Computed values

Within DFT-PBEsol, Cl1 K1 P1 Ti1 (R3m) ([0001] axis strained uniaxially by -3%) is found to have a net magnetic moment μ of 0.25 μB per atom. Co3 Fe4 Ni1 (Im-3m) was studied in r2SCAN+rVV10, where its net magnetic moment μ equals 2.29 μB per atom. Au1 Mn2 Zn1 (P4/mmm) was studied in WC (remark: not the ground state), where its net magnetic moment μ equals 1.92 μB per atom. Within PBE+U, Fe2 O7 Sc3 (Cm) is found to have a net magnetic moment μ of 0.00 μB per atom. Within DFT (LDA), a two-dimensional crystal of S1 Se2 Te3 V3 (keeping the Pt3SSe2Te3 lattice) is found to have a net magnetic moment μ of 0.41 μB per atom. Ca2 Mn1 O8 Ti2 (C2/m) ((001) plane strained biaxially by +2%, remaining dimensions unchanged) was studied in DFT-PBEsol, where its net magnetic moment μ equals 0.23 μB per atom. Within DFT (LDA), Ag1 Cr2 Cu1 Se4 (Cm) ((001) plane strained biaxially by +3%, remaining dimensions unchanged) is found to have a net magnetic moment μ of 0.75 μB per atom. Within DFT-PBE, Cr1 N2 Ru1 (P3m1) (keeping the RuWN2 lattice) is found to have a net magnetic moment μ of 0.39 μB per atom. Within DFT-PBE, ThCr2Si2-type PrCo2Si2 (ε_biax = +1.6% in the (001) plane) (remark: doubtful: the cells may be in different spin or electronic states, so their differences needn't come from the stated change) is found to have a net magnetic moment μ of 0.34 μB per atom. Within LDA+U, Fe2 Mg1 O4 (I4_1/amd) (ε_biax = +2.4% in the (100) plane) is found to have a net magnetic moment μ of 0.00 μB per atom. Experiment gives unstrained Fe2 Mg1 O4 (spinel, Fd-3m) a saturation moment per atom of 0.157 μB (0 K). Within DFT-PBE, Cr1 Si1 (Pm-3m) is found to have a net magnetic moment μ of 0.66 μB per atom. rosiaite-type NiSb2O6 (P-31m) was studied in DFT-PBEsol, where its net magnetic moment μ equals 0.22 μB per atom. Within PBE+U, Cu1 F6 Mn1 Na2 (P4mm) is found to have a net magnetic moment μ of 0.00 μB per atom. Within PBE+U, YV3ZnO8 (Cc) is found to have a net magnetic moment μ of 0.31 μB per atom. Within PBE+U, CuFeTaO4 (P4322) is found to have a net magnetic moment μ of 0.57 μB per atom. Nb1 O8 V3 (P2/m) was studied in DFT-PBE, where its net magnetic moment μ equals 0.33 μB per atom. antiperovskite Co3GaN was studied in DFT (LDA), where its net magnetic moment μ equals 0.39 μB per atom. Within PBE+D3(BJ), Mo3 Re1 S7 Se1 (P3m1) (ε_biax = +1% in the (0001) plane) is found to have a net magnetic moment μ of 0.04 μB per atom. Within PBE+U, Cr1 In1 Na2 O4 (C2/m) is found to have a net magnetic moment μ of 0.38 μB per atom. Al1 Fe3 Ge1 Mo3 (Pm) was studied in DFT-PBE, where its net magnetic moment μ equals 0.76 μB per atom. S1 Se1 V1 (P-6m2) was studied in r2SCAN+rVV10, where its net magnetic moment μ equals 0.31 μB per atom. Bi2 Mn1 Nb1 (P-3m1) was studied in DFT-PBE, where its net magnetic moment μ equals 0.95 μB per atom. Co1 Mn1 Ni5 Pt1 (Pmmm) was studied in DFT-PBE, where its net magnetic moment μ equals 0.97 μB per atom. Cr9 Si4 Y1 (I4/mcm) was studied in DFT-PBE, where its net magnetic moment μ equals 0.00 μB per atom. Hf1 N5 Nb2 V1 Zr1 (Imm2) was studied in DFT-r2SCAN, where its net magnetic moment μ equals 0.00 μB per atom. Fe1 Mn1 Ni5 Pt1 (Immm) ([001] axis strained uniaxially by -1%) was studied in DFT-r2SCAN, where its net magnetic moment μ equals 1.33 μB per atom. Within DFT (LDA), Co1 Ni1 Ru2 (P3m1) is found to have a net magnetic moment μ of 0.40 μB per atom. SbMnO3 (I4mm) was studied in DFT-PBE, where its net magnetic moment μ equals 0.00 μB per atom. Ca2TiRuO6 (P4/mmm) was studied in r2SCAN+rVV10, where its net magnetic moment μ equals 0.20 μB per atom. Cr1 Cs1 O6 Te2 (P6_3mc) was studied in DFT-r2SCAN, where its net magnetic moment μ equals 0.30 μB per atom. 1T-CrS2 was studied in DFT-PBE, where its net magnetic moment μ equals 0.71 μB per atom. Within PBE+U, Cs2Cu3VF12 (C2/m) is found to have a net magnetic moment μ of 0.00 μB per atom.